[r2SCAN+SOC] Ru-Cu-Al compound Ru2CuAl6 (C2/m, monoclinic), C2/m order: volume = 16.4 Å^3/atom
[r2SCAN meta-GGA] Sr3LaTa2Fe2O12 (P1, triclinic), spins ferromagnetic: lattice parameter a = 5.629 Å, cell parameter along the b axis = 5.639 Å, c-axis length = 7.984 Å, density ρ = 6.994 g/cm^3, mean NN distance = 2.091 Å
[DFT (PBEsol)] Cu2ZnSiTe4 (Aem2): enthalpy of formation = -0.09 eV atom⁻¹
[rSCAN] strontium calcium platinum antimonide (SrCaPt4Sb4) (P4mm, tetragonal), +4.5% biaxial strain in the (001) plane, other dimensions held (remark: doubtful): N(E) within ~0.2 eV of E_F = 0.504 states/eV per atom
[DFT (PBEsol)] Mg-Gd-Cu compound Mg2GdCu (I4/mmm, tetragonal): net magnetization = 0.00 Bohr magnetons per atom
[r2SCAN+D3(BJ)] C7H10O5 (P21, monoclinic), at 3 GPa (remark: doubtful): hole effective mass (harmonic mean over directions) = 6.040 m_0
[DFT (PBEsol)] Fe-Pd-Al compound Fe4PdAl5 (P4/mmm, tetragonal): volume = 12.0 Å^3/atom
[r2SCAN meta-GGA] Sn3GeO8 (Pmmm), +1% biaxial strain in the (010) plane, other dimensions held: effective mass of electrons = 0.20 m_0
[mBJ] Al4Se4TeS (Pmm2), +3% biaxial strain in the (100) plane, other dimensions held: hole effective mass (harmonic mean over directions) = 2.101 m_0
[DFT (PBEsol)] tantalum niobium tungsten carbide (TaNb2WC4) (R3m, rhombohedral), on the lattice of ZrNb2WC4: single-crystal elastic constant C33 = 514.8 GPa, single-crystal elastic constant C44 = 231.5 GPa, Poisson's ratio from the Hill-averaged bulk and shear moduli = 0.227, longitudinal wave velocity of the polycrystalline aggregate = 7.095 km/s, shear sound speed (polycrystalline) = 4.218 km/s, θ_D from elastic constants = 622.2 K
[OFR2] manganese fluoride (MnF3) (Pm-3m, cubic), spins alternating (111) planes: N(E) within ~0.4 eV of E_F = 0.552 states/eV per atom, maximum spin magnetic moment on a single atom = 3.437 Bohr magnetons; vs lab value: MnF3 (monoclinic, C2/c): ordered moment 4 μB (for Mn, 4.2 K)
[r2SCAN meta-GGA] K2Na2PoS (P4/nmm, tetragonal): theoretical VBM–CBM gap = 1.95 eV